compound	space group	case	functional	remark	result
Si etch reaction in which HO2⁻(aq) cleaves the Si-Si bond of the model cluster SiH(SiH3)2-SiH3 and retains its own O-O bond	-	explicit solvation by 3 further H2O, 1 mol dm⁻³ etchant, by an associative mechanism	ωB97M-V/SMD//B3LYP-D4	this method missed its lab check; the change with temperature is unreliable	Gibbs energy barrier at 80 °C (largest rise from the reactants or any minimum reached first) 93.4 kJ/mol; log10 of the Eyring rate per bond in s⁻¹ (80 °C, 1 mol/L of etchant) -1.0
gas-phase reaction AlH → Al + H	-	-	ωB97M(2)//PBE0-D3(BJ)	not checked against measurements	bond dissociation enthalpy at 298 K 302.7 kJ/mol
an isolated pair of neutral Sc and Sb atoms	-	lowest electronic state found, the interaction energy over the bare nuclei's repulsion	scalar-relativistic r²SCAN	not checked against measurements	screening function (2 Å apart) 0.000111; screening function (2.2 Å apart) -0.000199; screening function (2.4 Å apart) -0.000334
clean (110) facet of W	-	reaction Mo(cht)(CO)3 → C10H7MoO3* + H* (by C-H scission; Mo(cht)(CO)3 = tricarbonyl(cycloheptatriene)molybdenum) at a full inhibitor layer of 3-hexyne (bound by hexyne → C6H9* + ½ H2; 3.4 per nm²), surface cell area 1.48 nm², p = 10 Pa	transition-state theory on rev-vdW-DF2//r²SCAN+rVV10	not checked against measurements; from a constrained structure, not a true saddle; the top may be a constrained point on the way into the layer; with estimated vibrations	log10 of the rate constant of the reaction from the adsorbed state in s⁻¹ (250 °C) -22.8
periodic (100) heterostructure of rutile-structured TiO2 and ZrO2	-	1 and 1 cation planes in turn, stress-free, space group Cmc21	DFT (PBEsol)	not checked against measurements	lowest zone-center optical phonon (24-atom cell, no LO-TO splitting) 61 cm-1; highest zone-center optical phonon (24-atom cell, no LO-TO splitting) 800 cm-1
a-Si3N4 with 4.3 NH2/nm² and 4.3 NH/nm²	-	reaction [CH3O3S]* + Hf(NMe2)4 → NMe2* + [CH3O3S]Hf(NMe2)3 (Hf(NMe2)4 = tetrakis(dimethylamido)hafnium) at a full inhibitor layer of methanesulfonic acid (bound by MeSO3H + NH2* → CH3SO3* + NH3; 3.4 per nm²), less one molecule per cell,, surface cell area 1.16 nm², p = 10 Pa	transition-state theory on rev-vdW-DF2//r²SCAN+rVV10	not checked against measurements; an unconfirmed saddle; its edge-sharing tetrahedra may be unusually reactive; one patch of a glass that a learned potential made; the slab has a lower form; with estimated vibrations	log10 of the rate constant of the reaction from the adsorbed state in s⁻¹ (250 °C) -4.6
the gas-phase dissociation PHCl2⁺ → PCl2⁺ + H	-	-	ωB97M-V//ωB97X-D3(BJ)	not checked against measurements	dissociation energy at 0 K 1.92 eV
a-In-Zn-O (cation ratio In:Zn = 5:1)	-	H atom (neighbours Zn at 1.77 Å (which has 3 O), In at 1.95 Å (5 O); nearest O at 2.74 and 2.82 Å; H at 1.74 Å) at an O vacancy holding two H (charge +1; as two H on metals; the missing O was bonded to 4 In and 1 Zn; nearest metals Zn at 1.9 Å, In at 2.4 Å, In at 2.6 Å, In at 2.8 Å and In at 2.8 Å)	LAK on r²SCAN geometries	a learned potential made the glass; the structure isn't a minimum in HSE06; this form is never the stable one in HSE06	isotropic ¹H hyperfine coupling 407 MHz; principal ¹H hyperfine value (smallest in size) 404 MHz; principal ¹H hyperfine value (middle in size) 406 MHz; principal ¹H hyperfine value (largest in size) 412 MHz
AlN	-	defect pair of the hydrogen interstitial and a vacant aluminum site, charge +1, spin 3/2, about Cs symmetry, nucleus: N with 3 Al at 1.88 to 1.90 Å, with the most spin, mean of 3 alike	r²SCAN on HSE06 geometries	a state with opposed spins is lower; the ground state is unsure	quadrupole coupling eQVzz/h of ¹⁴N 5.61 MHz; net spin on the atom (in its Voronoi cell) 0.809 electrons
Si (Fd-3m) with Al on 0.781% of the Si sites (3.9×10²⁰ cm⁻³)	-	periodic array of neutral dopants, at the undoped r2SCAN lattice, no spin-orbit coupling	HSE06 on r²SCAN geometries	not checked against measurements	Fermi level below the valence band edge (undoped host with as many holes in rigid bands) 0.162 eV; density of states at the Fermi level (undoped host with as many holes in rigid bands) 3.7e+21 per eV per cm³
substitutional Mg at a top-layer Al site of the Al-terminated Al3Ti(110) surface	-	-	RPBE on rescaled rev-vdW-DF2 geometries	the same calculation in rev-vdW-DF2 missed its lab check on pure metals	substitution energy (Mg taken from solid Mg, Al returned to solid Al) 0.37 eV; segregation energy (from the like site 5.4 Å deep, negative if this site is favored) -0.72 eV
V_O complex with 2 N replacing 2 neighboring O, near the a-HfO2/a-In3GaZn2O8 interface	-	distance from interface 1 into the amorphous In3GaZn2O8: 0.5 Å	r2SCAN meta-GGA	one site in one model; a metastable level in HSE06; the glass itself may hold the carrier; a nearby site is lower; a lower state of another sort isn't counted; the defect moves or rebonds away from this site; includes a wider rearrangement of the stack; the same calculation in HSE06 missed its lab check	transition level above valence band of amorphous In3GaZn2O8 (+2/+1) 1.13 eV
Al3Hf	I4/mmm, #139	vacant aluminum site, 4d Wyckoff site of Al, TiAl3 structure type, Pearson symbol tI8	PBEsol + dilute-defect thermodynamics	not checked against measurements	effective formation energy at low temperature (stoichiometric crystal) 2.65 eV
amorphous SiO2 with 4.1 OH per nm²	-	(dimethylamino)dimethyl(3,3,3-trifluoropropyl)silane adsorbed, 1.45 nm² cell	transition-state theory on r²SCAN+rVV10	not checked against measurements; one patch of a glass that a learned potential made; the slab has a lower form	Arrhenius activation energy of molecular desorption (250 °C) 1.08 eV; log10 of the prefactor of molecular desorption in s⁻¹ (250 °C) 19.5; log10 of the rate constant of molecular desorption in s⁻¹ (150 °C) 6.6; log10 of the rate constant of molecular desorption in s⁻¹ (250 °C) 9.1; log10 of the rate constant of molecular desorption in s⁻¹ (350 °C) 10.8; log10 of the rate constant of molecular desorption in s⁻¹ (450 °C) 11.9
monolayer of SnSe2 atop a polar In2S3 monolayer isostructural with α-In2Se3	-	cells: 1×1 on 1×1, strained to fit: polar layer, polar-layer dipole: from away (initial) to toward SnSe2 (final)	rev-vdW-DF2 with spin-orbit coupling	not checked against measurements	change in the mean electrostatic potential at SnSe2's atoms relative to the polar layer's 1.317 V
zinc-blende AlAs	F-43m	Ni on Al's site, with the pure elements as reservoirs	rev-vdW-DF2 with HSE06 band edges	not checked against measurements	formation energy with Fermi level in mid gap 2.25 eV; most stable charge with Fermi level in mid gap -1 e
the reaction CHCC* → CH* + C2* on Mo(321)	-	-	optB88-vdW//rev-vdW-DF2	not checked against measurements	reaction energy (each species adsorbed separately) -0.16 eV
SiH3Cl adsorbed on bare CoSi2(111), ending in a Si-Co-Si trilayer	-	coverage 0.91 per nm², intact	rev-vdW-DF2	not checked against measurements; at best metastable, as a reacted form is lower in r2SCAN+rVV10	adsorption energy (negative if bound) -0.28 eV
Rh(CH3NC(CH3)NCH2)(CO)2 adsorbed on Rh(111) precovered with 23.5 B per nm²	-	1.57 nm² cell	optB88-vdW//rev-vdW-DF2	the same calculation in rev-vdW-DF2 missed its lab check on clean surfaces; the surface itself rearranges; the layer rearranges into a lower form than its reference; an adsorbed state may be short-lived; the search may have missed a lower arrangement of the layer	formation energy (against Rh(s), CH4(g), NH3(g), H2O(g) and H2(g)) 5.59 eV
monoclinic HfO2	P2_1/c, #14	lithium atom occupying a hafnium lattice site, charge state -3	r2SCAN meta-GGA	-	displacement of Li from the lattice site 0.20 Å
reaction Br2* → 2 Br* on Al-terminated γ-TiAl(110)	-	-	rev-vdW-DF2	this method missed its lab check; no saddle, as the path falls straight to the products; a reactant or product has no intact minimum	energy of the proposed path's top relative to the gas-phase reactant -3.05 eV
clean (0001) facet of Ru	-	MoO2Cl2 adsorbed on a full inhibitor layer of 3-hexyne (bound by hexyne → C6H9* + ½ H2; 3.2 per nm²), 1.57 nm² supercell	transition-state theory on optB88-vdW//r²SCAN+rVV10	not checked against measurements; with estimated vibrations	Arrhenius activation energy of molecular desorption (400 °C) 0.57 eV; log10 of the rate constant of molecular desorption in s⁻¹ (250 °C) 10.9; log10 of the rate constant of molecular desorption in s⁻¹ (400 °C) 12.1; log10 of the rate constant of molecular desorption in s⁻¹ (550 °C) 12.9
α-Al2O3	R-3c, #167	arsenic atom occupying an aluminum lattice site, charge -1, spin 1/2, about C3 symmetry, nucleus: O with 4 Al at 1.87 to 1.99 Å, 2.9 Å from the atom with the most spin, mean of 3 alike	HSE06 hybrid DFT	-	isotropic ¹⁷O hyperfine coupling a -21.0 MHz; axial ¹⁷O hyperfine coupling b (A∥ = a + 2b) -3.65 MHz; quadrupole coupling eQVzz/h of ¹⁷O 2.27 MHz; field-gradient asymmetry η 0.41; net spin on the atom (in its Voronoi cell) 0.035 electrons; net s spin on the atom (in its PAW sphere) 0.002 electrons
Zr2Al2O7 (amorphous)	-	reaction Al-O + HF → Al-F + H-O of one molecule with one Al-O bond, lowest identified by screening such bonds	r²SCAN+rVV10	this method missed its lab check on reaction energies; a learned potential made the glass; the search is unsure in glasses with a metal; the attacked bond doesn't fully break	reaction energy (from the free gas and the empty glass, negative if favourable) -1.34 eV
methylated silica glass (SiCOH) with three Si atoms per methyl group (simulation cell Si30C10O55H30)	-	one Cl2 molecule	transition-state theory on rev-vdW-DF2 on r²SCAN+rVV10 geometries	not checked against measurements; the glass is a bond-switching model; may hold only below about 10^4 Pa; uncertain by an order of magnitude or more; a real film may be far more permeable; in some cells a lower path may be missing, or the top is approximate, as no saddle converged	log10 of the permeability in mol/(m s Pa) (dilute gas, 25 °C, median over 5 cells) -25.2
amorphous multicomponent oxide with In, Ga and Zn cations in a mole ratio of 4:2:3	-	O atom (bonded to 3 In and 1 Zn; 2.65 Å from the defect) at interstitial H (charge -1; as H on metal; nearest metals Zn at 1.6 Å, In at 1.9 Å, In at 2.4 Å, In at 3.1 Å and In at 3.2 Å)	HSE06 on r²SCAN geometries	such values missed their lab check; a learned potential made the glass; usually not the lowest form at this charge; includes a lasting rearrangement of the glass	quadrupole coupling C_Q of ¹⁷O -2.34 MHz
F in place of one Co atom in the top plane of the ferromagnetic Co(0001) surface	-	F moves off-site on relaxation	rev-vdW-DF2	-	height of F above the clean surface's top atoms 1.39 Å; displacement of F from the lattice site 2.07 Å; distance from F to the nearest Co 1.95 Å; Bader charge of F -0.66 e; change in the slab's magnetic moment -0.9 μB; largest displacement of a host atom 0.07 Å
Cu	Fm-3m, #225	decohesion at a (111) layer of gallium atoms substituting for copper, 1 Ga per 4 primitive in-plane unit cells (planar density 4.52 × 10¹⁴ cm⁻²), electrically neutral cell, fracture plane between layers initially 2.06 Å apart	r2SCAN meta-GGA	not checked against measurements	change in the rigid work of separation per Ga atom (from the pure crystal's) -0.52 eV; peak traction (in rigid separation) 20.2 GPa; relative change in the peak traction (from the pure crystal's) -9.4 %
tetragonal PbTiO3	P4mm	interstitial Co	HSE06 hybrid DFT	a lower state may be missing; less sure for a partly filled d or f shell; the host's gap is unsure; this method missed its lab check	transition level above valence band (+3/+2) 0.78 eV; transition level below conduction band (+3/+2) 2.36 eV; transition level above valence band (+2/+1) 2.07 eV; transition level below conduction band (+2/+1) 1.07 eV
H-covered Si(110) surface, apart from the reacting sites	-	reaction NH3(g) → NH2* + H* (dissociative adsorption) at two bonded surface atoms (bare Si and bare Si), 1.25 nm² surface cell	HSE06-D3(BJ)//r²SCAN+rVV10 with a ωB97M-V cluster correction	r2SCAN+rVV10 missed its lab check on barriers	activation barrier (from the adsorbed state) 1.28 eV; transition-state energy (relative to the separated reactants) -0.32 eV; reverse barrier 2.19 eV
saddle point for H migration into the Ir(111) surface	-	15.5 hydrogen adatoms per square nanometer (9 per cell), all left on the surface but the most weakly bound, which is between its best surface site and its best buried site no deeper than 2.15 Å	rev-vdW-DF2	-	largest displacement of a host atom (in the cell, from all its H atoms together) 0.24 Å; strain energy of the host lattice (in the cell, from all its H atoms together) 0.62 eV
AlCo	Pm-3m, #221	V_Al–C complex, C coordination: 4 Co + 1 Al, vacancy E_f included, C ref.: CH4 with H2 evolved, Al ref.: pure element	r²SCAN+rVV10 on rescaled r²SCAN geometries	not checked against measurements; run without spin, though r2SCAN would give the crystal moments	solution energy (without zero-point energy) 5.96 eV; solution energy (with zero-point energy from r2SCAN) 5.40 eV